First-principles data

PET-OMat-S (machine-learned potential) run on Pt₁₀CdSbSi₂ in I4/mmm finished: transverse elastic wave velocity in the polycrystal = 1.841 km/s, elastic Debye temperature θD = 243.6 K